With r2SCAN+rVV10, we obtain for the etch step F2(g) → F (on the site's neighbour Si) + F (on the site's own Si), with the surface's Si-Si parted (the first reaction of F2 near the Si-Si back bond of (*Si)(*SiH)SiF2; once the site has reacted with 1 HF) on Si(110), with one H on each top Si atom (1.25 nm² cell) (remark: the saddle may be that of another motion) a TS bond distance of the F–F bond cleaved in the reaction of 1.40 Å.